PBEsol predicts that Bi<sub>3</sub>AlIn<sub>2</sub> (P3m1, No. 156) has a formation energy per atom of 0.08 eV per atom.

PBE gives a freestanding sheet of As<sub>2</sub>SeS<sub>2</sub> (-2% in-plane biaxial strain) a theoretical direct gap E<sub>g</sub>,dir of 2.144 eV.

optB88-vdW gives Mo<sub>2</sub>WZrS<sub>8</sub> (Pmm2, No. 25) (uniaxially strained by -2% along [100]) a total energy per atom referenced to zero strain of 4.343 meV per atom and a uniaxial stress σ (positive in tension) of -3.747 GPa.

PBE gives zinc-blende NaCl a ρ<sub>calc</sub> of 1.595 g/cc, a mean NN distance of 2.703 Å, an a-axis length of 6.243 Å and a min. NN distance for Na of 2.703 Å. In experiments on NaCl (face-centred cubic, Fm-3m), the density is 2.16 g/cm³.

PBEsol gives Pb<sub>2</sub>P<sub>2</sub>S<sub>7</sub> (C2, No. 5) (uniaxially strained by +0.5% along [001]) a harmonic mean of the directional hole effective masses of 1.177 m₀, a total energy per atom referenced to zero strain of 0.040 meV per atom and a uniaxial stress σ (positive in tension) of 0.117 GPa.

r2SCAN gives CoSi (Fm-3m, No. 225) (remark: doubtful: it includes the strain energy of another functional's geometry) an energy per atom referenced to the Pmmn structure of 610.1 meV per atom.

MACE-MPA-0 (machine-learned potential) predicts that GaIn<sub>2</sub>P<sub>3</sub> (Imm2, No. 44) ([010]–[001] shear strain: +4.5%) has a total energy per atom referenced to zero strain of 6.862 meV per atom and a shear stress τ of 1.976 GPa.

PBE gives ZrSiC<sub>2</sub> (P3m1, No. 156) a formation energy per atom of -0.07 eV per atom.

PBE predicts that SnTiBa<sub>2</sub>O<sub>6</sub> (P4/mmm, No. 123) (remark: doubtful: it includes the strain energy of another functional's geometry) has a formation energy per atom of -2.61 eV per atom.

PBE predicts that Hf<sub>3</sub>Si<sub>3</sub>N<sub>8</sub> (C2, No. 5) (under an applied pressure of 20 GPa) has a theoretical bandgap of 1.76 eV.

PBEsol gives ferroelectric NaNO<sub>2</sub> (uniaxially strained by +0.8% along [010]) a minimum optical phonon frequency ω<sub>min</sub> at the Γ point (imaginary modes negative) of 126.4 cm-1.

HSE06 gives NbLuO<sub>4</sub> (P-4m2, No. 115) (under an applied pressure of 10 GPa) a theoretical direct gap E<sub>g</sub>,dir of 3.541 eV.

PBEsol gives SiO<sub>2</sub> (Ima2, No. 46) (biaxially strained by -1.2% in the (001) plane) a total energy per atom referenced to zero strain of 2.189 meV per atom and a direction-averaged in-plane stress σ<sub>ip</sub> (positive for tension) of -1.226 GPa.

MEAM (force field) gives FePt (Imm2) (+5.4% shear strain between [100] and [010]) a total energy per atom referenced to zero strain of 11.48 meV per atom and a shear stress τ of 5.124 GPa.

PBE gives ScInCu<sub>2</sub>O<sub>4</sub> (P-3m1, No. 164) (remark: doubtful) a static relative permittivity of 11.9.

PBE predicts that Co<sub>2</sub>VHfSi<sub>2</sub> (Pmc2<sub>1</sub>, No. 26) has a N(E) within ~0.4 eV of E<sub>F</sub> of 0.746 states/eV per atom.